DFT results

ordered LiMg₀.₅Zn₀.₅N [I4̄2d, no. 122] | HSE06 | calculated E_gap 2.8 eV
Th2Zn17-type Al₂Fe₁₅Sm₂ | r2SCAN+DMFT at 600 K with a fixed double counting (remark: 4f levels left out; 4f moments left out) | magnetic-ion character at the poorer band edge in DMFT, set to 0 if gapless or if a wide band determines the gap 0.00 % | average long-lived magnetic moment of the Fe atoms from DMFT 1.31 Bohr magnetons
F₆InLiTl₂ [Fm3̄m, no. 225], (111) facet | r²SCAN | surface energy 0.3 J m⁻²
Ca₇N₂Sb₃ [I4/mmm, no. 139] | r2SCAN+rVV10 | net magnetization 0.0 μ_B/atom
Ti3ON [R3c] | r²SCAN | shear elastic modulus 125 GPa | E-modulus 318 GPa
CLiNS [Pnma, no. 62], (100) facet | r2SCAN+rVV10 | surface energy 0.2 J m⁻²
Sr7Hf(BO3)6 [R-3] | r²SCAN | shear elastic modulus 39 GPa | E-modulus 90 GPa
orthorhombic perovskite GaLaO₃ | derived from r2SCAN and from the RPA on formation and cohesion (on r2SCAN's orbitals) | formation energy difference (RPA − DFT) 0.01 eV per atom